First-principles data

Mg at the Σ9 symmetric tilt grain boundary with [1-10] tilt axis and (114) habit plane in fcc Cu, replacing Cu at the grain-boundary plane, solute density 1/1.08 nm⁻² by DFT (r2SCAN) (remark: this method missed its lab check) -> segregation energy relative to a substitutional site in bulk Cu (negative = favorable segregation) 0.00 eV